Simulation summary

[transition-state theory on HSE06-D3(BJ)//r2SCAN+rVV10] OH-terminated α-cristobalite SiO2(101) with 4.9 OH nm⁻² as single silanols, reaction O-SiH3* + iPrOH → O-SiH2(OiPr)* + H2 (co-reactant's ligand exchange; following O-H* + SiH3(NiPr2) → O-SiH3* + HNiPr2; the grafted Si is bonded to one O of the surface), simulation cell of area 1.63 nm² (remark: r2SCAN+rVV10 missed its lab check on barriers; a higher saddle may lie on the way): common logarithm of the rate coefficient in s⁻¹ for reaction from the adsorbed state at T = 300 °C = 0.0, common logarithm of the rate coefficient in s⁻¹ for reaction from the adsorbed state at T = 400 °C = 1.7